Computed values

transition-state theory on optB88-vdW//r2SCAN+rVV10 (no better than guessing on published processes) gives the initial uptake of Si2H6 with no inhibitor on bare Si(100), with buckled dimers (p(2×2)) versus amorphous Si3N4 with 4.3 NH2 and 4.3 NH per nm² (precursor at 10 Pa) (remark: r2SCAN+rVV10 missed its lab check on sticking probabilities; first steps on ideal surfaces, not a film's selectivity; one patch of a glass that a learned potential made; the limits are for a further step that takes 1 s or no time; the slab has a lower form; this approach missed its lab check on selectivity; uptake on Si3N4 may be too low) a lower limit of log10 of the uptake rate on bare Si over that on Si3N4 (500 °C) of 5.1, a lower limit of log10 of the uptake rate on bare Si over that on Si3N4 (600 °C) of 4.3, a upper limit of log10 of the uptake rate on bare Si over that on Si3N4 (500 °C) of 6.9 and a upper limit of log10 of the uptake rate on bare Si over that on Si3N4 (600 °C) of 6.0.